When tetragonal CaNiCoC2 in I-4m2 is calculated with DFT (r2SCAN), the crystallographic density D_x is 5.256 g/cc, the average nearest-neighbor distance is 2.121 angstrom, the a-axis length is 3.322 angstrom, the c lattice constant is 10.40 angstrom and the ⟨d_NN⟩ (Ni site, 4-fold coordination) is 1.942 angstrom.
We ran hybrid DFT (HSE06) on tetragonal LuFeSi in P4/nmm and found that its density of electronic states g(E) within roughly 0.2 eV on either side of the Fermi level is 0.484 states/eV per atom.